{"formula": "the gas-phase dissociative ionization e⁻ + ZnMe(SiH3) → Zn(SiH3) + CH3⁺ + 2 e⁻", "xc": "r2SCAN-D4//ωB97X-D3(BJ)", "remark": "not checked against measurements", "thermochemical threshold energy at 0 K [eV]": 12.97}
{"formula": "monoclinic hafnium dioxide", "case": "Br on the O site (Br(O)), on the O site with 3 Hf neighbours at a mean 2.08 Å, net spin 1 μB at charge +4 and 0 μB at charge +3", "xc": "r2SCAN", "remark": "it has rearranged away from the named sites; one charge is never the lowest (negative U); one charge would lose its carrier to a band; from an extrapolated curve; such values missed their lab check", "relaxation energy (charge +4, from the geometry of charge +3) [eV]": 0.79, "Huang Rhys factor (charge +4, from the geometry of charge +3)": 30}
{"formula": "gaseous bis(1-dimethylamino-2-propoxo)nickel (Ni(dmap)2)", "case": "C atom (bonded to 3 H and C; one of 2 alike), isolated molecule", "xc": "r2SCAN ΔSCF on r2SCAN+rVV10 geometries", "remark": "its lab check passed, but lacked some of these elements", "core-level C 1s binding energy (from the vacuum level, calibrated to one measured line) [eV]": 289.87, "core-level C 1s binding-energy shift (relative to C bonded to 4 H in gaseous CH4) [eV]": -0.97, "initial-state part of the C 1s shift (relative to C bonded to 4 H in gaseous CH4) [eV]": -0.11, "final-state (screening) part of the C 1s shift (relative to C bonded to 4 H in gaseous CH4) [eV]": -0.86}
{"formula": "gaseous [GaMe2Et]2", "xc": "PBE0-D3(BJ)", "dipole moment [D]": 0.14, "HOMO energy [eV]": -7.02, "theoretical HOMO-LUMO gap [eV]": 6.67, "zero-point energy [kJ/mol]": 721.2, "standard entropy at 298 K [J/(mol K)]": 590, "harmonic wavenumber of the strongest infrared band [cm-1]": 635}
{"formula": "single B-for-Si substitution 2.5 Å under the mixed Ni–Si termination of NiSi(111)", "case": "axes b < a < c", "xc": "RPBE on rescaled rev-vdW-DF2 geometries", "remark": "the same calculation in rev-vdW-DF2 missed its lab check on pure metals", "substitution energy (B taken from gaseous BH3 minus 3/2 H2, Si returned to solid Si) [eV]": 0.47, "segregation energy (from the like site 4.9 Å deep, negative if this site is favored) [eV]": -0.05}
{"formula": "hydroxylated monoclinic ZrO2(-111), with 4.5 bridging OH per nm², carrying the product of O-H* + Ru(EtCp)2 → O-Ru(EtCp)* + EtCpH", "case": "reaction Ru(EtCp)* + H2 → RuH* + EtCpH, 1.33 nm² cell, gas at 10 Pa", "xc": "transition-state theory on HSE06-D3(BJ)//r2SCAN+rVV10", "remark": "not checked against measurements; the precursor's own reaction is doubtful", "Arrhenius activation energy of desorption of the gaseous product (250 °C) [eV]": 2.74, "log10 of the rate constant of desorption of the gaseous product in s⁻¹ (250 °C)": -7.4}
{"formula": "Te interstitial impurity inside a free-standing trigonal-prismatic (2H) MoTe2 monolayer", "xc": "r2SCAN+rVV10 + spin-orbit coupling", "remark": "such values missed their lab check", "transition level above valence band (+2/+1) [eV]": -0.38, "transition level below conduction band (+2/+1) [eV]": 1.42, "transition level relative to the vacuum level (+2/+1) [eV]": -5.33}
{"formula": "production of OH⁻ plus Ca(OH) by dissociative attachment of a free electron to vapor-phase Ca(OH)2", "xc": "CCSD(T)//ωB97X-D3(BJ)", "remark": "not checked against measurements", "thermochemical threshold energy at 0 K [eV]": 2.99}
{"formula": "HfO2 (Pca2₁) doped with C at 6.25% of the cation sublattice", "case": "stress-free, one quasi-random Hf30C2O64 cell, uniform polarization reversal through the tetragonal structure", "xc": "r2SCAN+rVV10", "remark": "the tetragonal structure is no minimum here, so the path may pass by others", "mean travel of the anions relative to the cations [Å]": 0.531, "effective charge of an anion over its travel [e]": -1.96}
{"formula": "Mo(110) with adsorbed SiOH", "xc": "rev-vdW-DF2", "net Bader charge on the adsorbate [e]": -0.26, "work function change on adsorption (one adsorbate per 1.12 nm²) [eV]": -0.07, "highest harmonic wavenumber of the adsorbate [cm-1]": 3701}
{"formula": "gallium(III) nitride", "case": "interstitial Cr atom (Cr(i)), in the lowest form on its migration path", "xc": "PBEsol", "remark": "the supercell may bias an open shell's anisotropy; not checked against measurements", "lowest principal value of the elastic dipole (positive if it expands the crystal) (charge +3, Fermi level at the valence band top) [eV]": 4.7, "middle principal value of the elastic dipole (positive if it expands the crystal) (charge +3, Fermi level at the valence band top) [eV]": 19.9, "highest principal value of the elastic dipole (positive if it expands the crystal) (charge +3, Fermi level at the valence band top) [eV]": 19.9}
{"formula": "a regular Al-O bond near the interface of Al2O3 on Ga-terminated GaAs(001)", "case": "1.2 Å into the amorphous Al2O3 from interface 1, the upper cation-terminated (001) face of GaAs against Al2O3, total charge 0, reaction: Al-O + HF → Al-F + H-O", "xc": "r2SCAN + transition-state theory with a kT/h prefactor", "remark": "one path at one site in one model; the bonds that change differ from those named; may include a change elsewhere in the stack; not checked against measurements", "log10 of the zero-point-corrected reverse rate per second (at 125 °C)": -6.4, "log10 of the zero-point-corrected reverse rate per second (at 400 °C)": 1.7}
{"formula": "reduced-density amorphous InGaZnO4 (ρ = 4.75 g cm⁻³)", "case": "O atom (bonded to 1 In and 2 Zn; 3.32 Å from the defect) at interstitial H (charge -1; as H on metal; nearest metals In at 1.7 Å, Zn at 3.2 Å, Ga at 3.4 Å, Ga at 3.7 Å and Zn at 3.8 Å)", "xc": "r2SCAN", "remark": "not checked against measurements; a learned potential made the glass; usually not the lowest form at this charge; without the cell's charged background, about 0.2 eV higher per unit of positive charge; with the core hole its sign may differ", "initial-state O 1s binding-energy shift (relative to its element's mean in the defect-free film) [eV]": -0.66, "initial-state O 1s binding-energy shift (relative to the same atom without the defect) [eV]": -0.39}
{"formula": "coherently strained V film on fcc-Co(110)", "xc": "r2SCAN+rVV10", "biaxial misfit strain (positive if stretched) (against fcc (110) at the same volume per atom) [%]": -6.5}
{"formula": "molybdenum phosphide", "sg": "P-6m2, no. 187", "case": "freestanding (0001) thin film (t = 3.98 nm), 25 atomic layers, both faces Mo-terminated, 300 K, current along [11-20]", "xc": "PBEsol on rescaled r2SCAN geometries", "remark": "not checked against measurements", "ballistic conductance per width (Fermi level shifted by -0.2 eV) [G₀/nm]": 30.3, "ballistic conductance per width (Fermi level shifted by -0.1 eV) [G₀/nm]": 31.4, "ballistic conductance per width (Fermi level shifted by +0.1 eV) [G₀/nm]": 29.6, "ballistic conductance per width (Fermi level shifted by +0.2 eV) [G₀/nm]": 28.6}
{"formula": "palladium silicide", "sg": "P-62m, no. 189", "case": "interstitial Si (Si(i))", "xc": "r2SCAN + defect scattering theory", "remark": "not checked against measurements; the crystal distorts easily, so it may depend on the cell; a host atom left its site as it relaxed; may depend on the cell's size; may not be converged with the cell's size", "residual resistivity in the dilute limit (averaged over directions) [μΩ cm per at.%]": 37.8, "residual resistivity in the dilute limit (along a) [μΩ cm per at.%]": 46.6, "residual resistivity in the dilute limit (along c) [μΩ cm per at.%]": 20.4}
{"formula": "aqueous C10H9N2⁺", "case": "singlet, protonated at ring N; ligand, in any protonation state: 2,2′-bipyridine", "xc": "ωB97M-V/SMD//B3LYP-D4 with no outer waters", "HOMO energy [eV]": -9.412, "LUMO energy (may be a diffuse state) [eV]": -0.605, "continuum solvation energy [kJ/mol]": -214.5, "dipole moment (about the center of mass) [D]": 4.76}
{"formula": "second intermediate species formed as HF splits the silicon–oxygen bond of Si(OSiH3)F2-OSiH3 (a cluster mimicking SiO2) in aqueous solution", "case": "4 further explicit waters, etchant at 1 mol/L, associative path; at this point: adduct", "xc": "B3LYP-D4/C-PCM", "Si-O distance (bond to the leaving group) [Å]": 1.768}
{"formula": "reaction 3 Ir(acac)3(g) + 5/2 Si2H6(g) → Ir3Si5(s) + 9/2 CH3CHCH2(g) + 9 CH2CO(g) + 9/2 C2H4(g) + 9/2 CO2(g) + 15/2 H2(g)", "case": "acac: acetylacetonate", "xc": "rev-vdW-DF2", "remark": "this method missed its lab check, putting depositions too far uphill", "electronic reaction energy [eV]": 9.09, "reaction free energy with each gas at 1 bar (200 °C) [eV]": -10.97, "reaction free energy with each gas at 1 bar (300 °C) [eV]": -14.71, "reaction free energy with each gas at 1 bar (400 °C) [eV]": -18.41}
{"formula": "anatase-phase TiO2", "case": "(100) film at +3% biaxial strain, space group Imma", "xc": "r2SCAN+rVV10", "remark": "not checked against measurements", "strain energy relative to the stress-free cell [meV per formula unit]": 53.4, "mean in-plane stress (positive if tensile) [GPa]": 7.8}
{"formula": "the gas-phase dissociative electron attachment e⁻ + ReO3Br → ReO2Br⁻ + O", "xc": "B2GP-PLYP-D3(BJ)//ωB97X-D3(BJ)", "remark": "not checked against measurements", "thermochemical threshold energy at 0 K [eV]": 3.85}
{"formula": "aluminum nitride", "sg": "P6_3mc, no. 186", "case": "Bi substituting for N at the I2 intrinsic stacking fault on (0001), charge 0", "xc": "r2SCAN", "remark": "not checked against measurements", "segregation energy (on the site nearest the fault plane, negative if bound) [eV]": -0.434, "change in the fault energy per 1% of sites (estimated for a dilute random solution) [mJ/m²]": 3.1}
{"formula": "gas-phase reaction Zn(C2H5)Cl → ZnCl + C2H5", "xc": "PBE0-D3(BJ)", "remark": "not checked against measurements", "reaction enthalpy at 298 K [kJ/mol]": 275.4, "reaction entropy at 298 K and 1 bar [J/(mol K)]": 169}
{"formula": "SiO2/4H-SiC(1-100)", "case": "O atom (bonded to 2 Si at 1.61 to 1.62 Å with an angle of 147°; 6.0 Å into the amorphous SiO2 from the interface) in a stack", "xc": "HSE06 ΔSCF", "remark": "atoms' shifts narrowly missed their lab check; one small model of the interface", "core-level O 1s binding-energy shift (relative to the mean line inside the amorphous SiO2) [eV]": 0.02}
{"formula": "amorphous SiO2 surface with an OH density of 4.1 nm⁻²", "case": "reaction O-H* + HfCp2Me2 → O-Hf(C5H5)2Me* + CH4 (HfCp2Me2 = bis(cyclopentadienyl)dimethylhafnium), 1.45 nm² cell", "xc": "optB88-vdW//r2SCAN+rVV10", "remark": "not checked against measurements; one patch of a glass that a learned potential made; the slab has a lower form", "reaction energy (from the separated reactants to the adsorbed products) [eV]": -2.96, "reaction energy (from the separated reactants to the separated products) [eV]": -2.74, "desorption energy of the gaseous product [eV]": 0.22}
{"formula": "RuSi", "sg": "Pm-3m", "case": "free-standing 0.41 nm thick (110) film, 2 atomic layers, 300 K, current along [1-10]", "xc": "PBEsol + non-self-consistent spin-orbit coupling on rescaled r2SCAN geometries", "remark": "not checked against measurements", "ballistic conductance per width (Fermi level shifted by -0.2 eV) [G₀/nm]": 5.89, "ballistic conductance per width (Fermi level shifted by -0.1 eV) [G₀/nm]": 5.25, "ballistic conductance per width (Fermi level shifted by +0.1 eV) [G₀/nm]": 4.76, "ballistic conductance per width (Fermi level shifted by +0.2 eV) [G₀/nm]": 5.20}
{"formula": "180° (11-20) wall in R3c-structured LiTaO3", "case": "the Y wall, at -3% biaxial strain across the polar axis", "xc": "r2SCAN+rVV10", "remark": "not checked against measurements", "theoretical band gap (of a single domain, on the supercell's k-mesh) [eV]": 4.46, "theoretical band gap (with the walls, on the supercell's k-mesh) [eV]": 4.09, "valence band edge relative to a single domain's [eV]": 0.05, "conduction band edge relative to a single domain's [eV]": -0.32}
{"formula": "H interstitial in amorphous In-Ga-Zn-O (In:Ga:Zn = 3:2:1)", "case": "174-atom sample no. 2", "xc": "HSE06 (relaxed in HSE06)", "remark": "a learned potential made the glass; not checked against measurements; the RPA puts such levels lower in energy", "transition level below conduction band (+1/-1, between each charge's most stable site, counting only the hydride at -1) [eV]": -0.86, "transition level below conduction band (+1/-1, between each charge's most stable site) [eV]": -0.31}
{"formula": "PtAl", "sg": "P213", "case": "free-standing 0.34 nm thick (110) film, 6 atomic layers, both faces Al-terminated and cut 0.65 Å above the next Al/Pt layer, 300 K, current along [1-10]", "xc": "PBEsol + non-self-consistent spin-orbit coupling on rescaled r2SCAN geometries", "remark": "not checked against measurements", "ballistic conductance per width [G₀/nm]": 2.35, "ballistic conductance per cross-sectional area [×10¹⁵ S/m²]": 0.529, "ratio to the bulk's ballistic conductance per area": 2.65, "ratio to the bulk's conductivity (at the same constant relaxation time)": 2.01}
{"formula": "rutile MgF2", "sg": "P42/mnm", "case": "As on Mg's site", "xc": "HSE06", "remark": "the host's gap may be too narrow", "transition level above valence band (-2/-3) [eV]": 8.70, "transition level below conduction band (-2/-3) [eV]": 0.77}
{"formula": "isolated H⁰–P⁰ atom pair", "case": "lowest electronic state found, relative to the separate atoms", "xc": "scalar-relativistic r2SCAN", "remark": "not checked against measurements", "interaction energy (0.25 Å apart) [eV]": 252.4, "interaction energy (0.3 Å apart) [eV]": 178.5, "interaction energy (0.35 Å apart) [eV]": 132.3, "interaction energy (0.4 Å apart) [eV]": 100.7, "interaction energy (0.45 Å apart) [eV]": 77.47, "interaction energy (0.5 Å apart) [eV]": 59.71}
{"formula": "metal-ferroelectric-metal stack of (001)-oriented P4mm PbTiO3 and Pt(001) electrodes at zero bias", "case": "9 cation planes thick, ending in PbO, fcc Pt strained to fit the film, abrupt single-domain model", "xc": "RPBE on r2SCAN+rVV10 geometries", "remark": "not checked against measurements; the film is so thin that its interfaces distort its middle", "out-of-plane electric field in the film (negative if it opposes the polarization) [MV/cm]": -1.6}